{"formula": "rhombohedral BiSn2S4", "sg": "R-3m", "xc": "r2SCAN+rVV10", "monolayer thickness t (top to bottom atomic plane) [angstrom]": 10.15, "layer strain upon isolation from the bulk [%]": -0.9, "centre-to-centre layer separation in the crystal [angstrom]": 12.78, "d_min (interlayer, atom to atom) [angstrom]": 3.56}
{"formula": "monoclinic Fe3Al8 (10-1) surface", "sg": "C2/c", "case": "terminated by 2 Al, with Al beneath", "xc": "r²SCAN", "outward relaxation of surface Al atoms relative to the slab center [angstrom]": -0.22}
{"formula": "β-Ga2O3", "case": "Ge-Sn pair (Ge_Ga–Sn_Ga)", "xc": "PBE0", "remark": "at or just beyond a band edge in HSE06", "transition level ε(+2/0) measured from the VBM [eV]": 4.69, "transition level ε(+2/0) measured down from the CBM [eV]": 0.22}
{"formula": "tetragonal La6Co13Sn (103) surface", "sg": "I4/mcm", "case": "Co-terminated, with Co, Co, Co, Co, La, Co, 2 Co, La, LaCo, Sn, LaCo, La, 2 Co, Co, La, Co, Co, Co, Co, Co, La and Co beneath and, on the other side, La-terminated, with Co, 2 Co, La, LaCo, Sn, LaCo, La and 3 Co beneath", "xc": "r²SCAN", "average surface energy [J/m²]": 1.38, "average tensile surface stress (τ11 + τ22)/2 [N/m]": 1.2}
{"formula": "monoclinic Sr2SiO4", "case": "substitutional Fe on the Sr site (Fe_Sr), at (0.31, 0.16, 0.08), Wyckoff 4e, for the growth condition that minimizes the defect's E_f", "xc": "r2SCAN with HSE06 band edges", "charge-state -4 formation energy (EF at the VB maximum) [eV]": 25.10}
{"formula": "monoclinic Ba2Mg2P3 (100) surface", "sg": "C2/m", "case": "Ba-terminated, with P beneath", "xc": "r2SCAN+rVV10", "calculated band gap at the surface [eV]": 0.13}
{"formula": "Zn2SnSe4", "sg": "I-4", "case": "N on Se's site, in the growth that favours it most", "xc": "r2SCAN+rVV10 with HSE06 band edges", "remark": "further charges may be stable", "defect formation energy E^f for a mid-gap Fermi level [eV]": 3.24}
{"formula": "tetragonal BiIn2S4", "sg": "P4/nnc", "xc": "r2SCAN+rVV10", "formation energy per atom [eV atom⁻¹]": -0.62}
{"formula": "monoclinic SnSiSe3", "sg": "P21/c", "case": "vacant Si site (Va_Si)", "xc": "r2SCAN+rVV10 with HSE06 band edges", "remark": "further charges may be stable", "transition level ε(+2/0) measured from the VBM [eV]": 0.12, "transition level ε(+2/0) measured down from the CBM [eV]": 2.09, "transition level ε(0/-2) measured from the VBM [eV]": 0.43, "transition level ε(0/-2) measured down from the CBM [eV]": 1.78, "transition level ε(-2/-4) measured from the VBM [eV]": 1.58, "transition level ε(-2/-4) measured down from the CBM [eV]": 0.63}
{"formula": "tetragonal BeSnP2", "sg": "I-42d", "case": "Be-on-Sn antisite (Be_Sn), growth conditions most conducive to defect formation", "xc": "r2SCAN with HSE06 band edges", "remark": "further charges may be stable", "charge-state -1 formation energy (EF at the VB maximum) [eV]": 2.47, "charge-state -2 formation energy (EF at the VB maximum) [eV]": 2.61}
{"formula": "spinel ZnIn2S4", "case": "vacant In site (Va_In)", "xc": "r2SCAN with HSE06 band edges", "remark": "further charges may be stable", "number of singly occupied orbitals in the +3 charge state": 0.00, "number of singly occupied orbitals in the +2 charge state": 1, "number of singly occupied orbitals in the +1 charge state": 0.00, "number of singly occupied orbitals in the -1 charge state": 0.00, "number of singly occupied orbitals in the -3 charge state": 0.00}
{"formula": "monoclinic LaSb3Te6", "sg": "P21/m", "case": "Te-on-Sb antisite (Te_Sb), at (0.95, 0.25, 0.69), Wyckoff 2e, for the growth condition that minimizes the defect's E_f", "xc": "r2SCAN+rVV10 with HSE06 band edges", "charge-state +1 formation energy (EF at the VB maximum) [eV]": 0.73, "charge-state 0 formation energy (EF at the VB maximum) [eV]": 1.19, "charge-state -1 formation energy (EF at the VB maximum) [eV]": 1.67}
{"formula": "monoclinic C9H5CrNO4", "sg": "P21/c", "case": "vacant N site (Va_N)", "xc": "HSE", "transition level ε(0/-1) measured from the VBM [eV]": 1.88, "transition level ε(0/-1) measured down from the CBM [eV]": 0.82}
{"formula": "stannite-type Cu2FeSnSe4", "xc": "r²SCAN", "calculated bandgap energy [eV]": 0.31, "lab value": "Cu2FeSnSe4 (stannite, I-42m): optical gap 1.05 eV (approximate, film grown at 350 C, UV-visible spectrophotometry)"}
{"formula": "chalcopyrite CuAlS2 (110) surface", "case": "CuAlS2-terminated, with CuAlS2 beneath, from the bulk band edges", "xc": "r²SCAN", "conduction band minimum below the vacuum level [eV]": 3.32}
{"formula": "LaSiBO5", "sg": "P31", "case": "interstitial H", "xc": "HSE", "transition level ε(+1/-1) measured from the VBM [eV]": 4.16, "transition level ε(+1/-1) measured down from the CBM [eV]": 3.02}
{"formula": "Bi0.75Sb0.25O2", "sg": "C2/c", "case": "random alloy", "xc": "r²SCAN", "mean nearest-neighbor Bi–O bond distance [angstrom]": 2.16, "mean nearest-neighbor Sb–O bond distance [angstrom]": 2.04}
{"formula": "Cu2ZnGe0.25Sn0.75S4", "sg": "I-42m", "case": "random alloy", "xc": "HSE", "calculated band-gap bowing [eV]": 0.10}
{"formula": "Ge0.733Hg0.267Te", "sg": "R3m", "case": "statistically disordered mixed crystal", "xc": "r2SCAN+rVV10", "energy of mixing [meV per atom]": 9.3, "interaction parameter of mixing Ω_mix [eV per shared site]": 0.095, "density ρ [g/cm^3]": 7.15, "V/V_Vegard − 1 [%]": -0.2}
{"formula": "anatase (TiO2)", "case": "Ti self-interstitial (Ti_i)", "xc": "r2SCAN with HSE06 band edges", "remark": "further charges may be stable", "number of singly occupied orbitals in the +4 charge state": 0.00, "number of singly occupied orbitals in the +3 charge state": 1}
{"formula": "hexagonal Ag2HfF6", "sg": "P-62m", "case": "vacant F site (Va_F), Wyckoff position 3g (0.66, 0, 0.5)", "xc": "HSE", "transition level ε(+1/-1) measured from the VBM [eV]": 3.75, "transition level ε(+1/-1) measured down from the CBM [eV]": 0.81}
{"formula": "triclinic NH4Zn4(NH3)(PO4)3 (01-1) surface", "sg": "P-1", "case": "terminated by H (out of H2O), with O, HO (out of H2O) and N beneath", "xc": "r²SCAN", "outward relaxation of surface H atoms relative to the slab center [angstrom]": -1.26}
{"formula": "hexagonal Th7Ir3 (10-10) surface", "sg": "P63mc", "case": "Th-terminated, with 2 Th beneath", "xc": "r²SCAN", "mean in-plane tensile surface stress [N/m]": 1.2}
{"formula": "MoO3", "sg": "P63/m", "case": "S on O's site, site 6h at 0.01 0.28 0.25", "xc": "r2SCAN with HSE06 band edges", "remark": "further charges may be stable", "transition level ε(+2/0) measured from the VBM [eV]": 2.05, "transition level ε(+2/0) measured down from the CBM [eV]": 2.27}